First-principles data

PBEsol gives a neutral Br-on-Te antisite in Hg3Te2Br2 in I213 (28-atom cell, from the pure elements) (remark: doubtful) a defect formation enthalpy ΔHf of 0.44 eV.